Computed values

nitrogen vacancy near the Si3N4/GaN(1-100) interface, interface 2, depth 5.2 Å into a-Si3N4, 3 silicon neighbors; r²SCAN (remark: one site in one model; a metastable level in HSE06; its rebonding leaves an atom further out short of a bond; the same calculation in HSE06 missed its lab check); Fermi level position above the GaN VBM where the stable charge state changes between +3 and +2: 2.20 eV; Fermi level position above the GaN VBM where the stable charge state changes between +2 and +1: 1.69 eV
an N vacancy with added F near the interface of SiO2 on the polar faces of GaN, 1.3 Å into the GaN from interface 1, the Ga face, (0001), of GaN against SiO2; r²SCAN (remark: one site in one model; a metastable level in HSE06; the same calculation in HSE06 missed its lab check); Fermi level position above the GaN VBM where the stable charge state changes between +2 and +1: 1.54 eV
gallium vacancy near the interface of Al2O3 with the (0001) surface of GaN, d = 0.8 Å into GaN, interface 1: Ga-polar GaN(0001)/Al2O3; r²SCAN (remark: one site in one model; a metastable level in HSE06; includes a wider rearrangement of the stack; the same calculation in HSE06 missed its lab check); Fermi level position above the GaN VBM where the stable charge state changes between -1 and -2: 1.20 eV
nitrogen vacancy near the Al2SiO5/GaN(0001) interface, depth 0.8 Å in GaN, interface 2 = N-polar (000-1) GaN meeting Al2SiO5, 3 Ga + 1 Si nearest neighbours; r²SCAN (remark: one site in one model; one charge is only metastable; includes a wider rearrangement of the stack; the same calculation in HSE06 missed its lab check); Fermi level position above the GaN VBM where the stable charge state changes between +1 and 0: 2.80 eV; Fermi level position above the GaN VBM where the stable charge state changes between +1 and -1: 2.77 eV; Fermi level position above the GaN VBM where the stable charge state changes between 0 and -1: 2.73 eV
Mg_Ga defect close to the pseudomorphic Al0.25Ga0.75N-on-GaN(0001) interface, 4.0 Å into the Al0.25Ga0.75N from interface 1, the Ga face, (0001), of GaN against Al0.25Ga0.75N; HISS (remark: one site in one model; the same calculation in HSE06 missed its lab check); Fermi level position above the GaN VBM where the stable charge state changes between 0 and -1: 0.46 eV